According to DFT-r2SCAN, HfCuRbSe$_2$S [Cmcm, No. 63] (at 300 K) has a median speed (heat carriers along the best direction) of 1.7 km/s and a median lifetime (heat carriers along the best direction) of 8.1 ps.
According to r2SCAN+rVV10 and r2SCAN, Sb2TeSe2 [R-3m] has a strongest infrared line of 49 cm-1, a strongest infrared line's intensity of 4440 km/mol, a total infrared intensity of 4795 km/mol and a highest polar longitudinal frequency of 185 cm-1.
At the DFT-r2SCAN level, OsLi$_4$H$_6$ [R-3c, No. 167] shows a strongest infrared line of 1590 cm-1, a strongest infrared line's intensity of 2736 km/mol, a total infrared intensity of 9348 km/mol and a highest polar longitudinal frequency of 1710 cm-1.
According to r2SCAN + spin-orbit coupling, electrons in the conduction band of BaMgS$_2$O$_8$ [R-3, No. 148] has a highest power factor over relaxation time (300 K) of 7.5 ×10¹⁰ W/(m K² s), a highest power factor over relaxation time (600 K) of 16 ×10¹⁰ W/(m K² s) and a highest power factor over relaxation time (900 K) of 24 ×10¹⁰ W/(m K² s).
According to DFT-r2SCAN, Sr$_2$CuP$_2$O$_8$ [C2/m, No. 12] has a mean on site force constant (Sr) of 109 N/m, a mean on site force constant (Cu) of 237 N/m, a mean on site force constant (P) of 1013 N/m and a mean on site force constant (O) of 330 N/m.
At the DFT-r2SCAN level, Ga$_2$Cr$_5$Ti [P-4m2, No. 115] (at 600 K) shows a frequency below which heat is carried in 100 nm grains (50%) of 115 cm-1 and a frequency below which heat is carried in 100 nm grains (90%) of 212 cm-1.
At the DFT-r2SCAN level, CaO3 [Aea2] shows a vibrational free energy (50 K) of 67 meV/atom, a vibrational free energy (100 K) of 66 meV/atom, a vibrational free energy (200 K) of 56 meV/atom, a vibrational free energy (298 K) of 38 meV/atom, a vibrational free energy (600 K) of -51 meV/atom and a vibrational free energy (1000 K) of -225 meV/atom.
At the DFT-r2SCAN level, PtCuF$_6$ [P-1, No. 2] (at 600 K) shows a median free path (heat carriers) of 5.9 nm, a median speed (heat carriers) of 1.9 km/s and a median lifetime (heat carriers) of 2.8 ps.
According to HSE06 + spin-orbit coupling, hole carriers in ZrMg$_6$O$_8$ [Fm-3m, No. 225] has a Seebeck coefficient at 600 K (doping 1e+18 per cm³) of 853 μV/K, a Seebeck coefficient at 600 K (doping 1e+19 per cm³) of 655 μV/K, a Seebeck coefficient at 600 K (doping 1e+20 per cm³) of 456 μV/K and a Seebeck coefficient at 600 K (doping 1e+21 per cm³) of 258 μV/K.
At the r2SCAN + spin-orbit coupling level, hole carriers in Bi$_2$TmO$_4$I [P4/mmm, No. 123] shows a highest power factor over relaxation time (300 K) of 18 ×10¹⁰ W/(m K² s), a highest power factor over relaxation time (600 K) of 34 ×10¹⁰ W/(m K² s) and a highest power factor over relaxation time (900 K) of 50 ×10¹⁰ W/(m K² s).
At the r2SCAN+U level, groutite (manganese(III) oxide hydroxide) (at 600 K) shows a lattice thermal conductivity of 9.9 W/(m K), an isotopically pure lattice thermal conductivity of 9.9 W/(m K), a lattice thermal conductivity in 100 nm grains of 7.5 W/(m K), a lattice thermal diffusivity of 2.7 mm²/s, an isochoric heat capacity of 3.74 MJ/(m³ K) and a heat capacity weighted anharmonic linewidth percent of frequency of 4.4.
According to HSE06 + spin-orbit coupling, θ-tantalum(III) nitride has a undoped conductivity over relaxation time (300 K) of 3.2 ×10¹⁸ per Ω m s, a undoped conductivity over relaxation time (600 K) of 5.4 ×10¹⁸ per Ω m s and a undoped conductivity over relaxation time (900 K) of 8.4 ×10¹⁸ per Ω m s.